Simulation summary

Crystal, Symmetry, Functional, Remark, Formation energy [eV per atom]
Sc₆Cu₅Zn, Cmmm, r²SCAN+D3(BJ), doubtful: it includes the strain energy of another functional's geometry, -0.30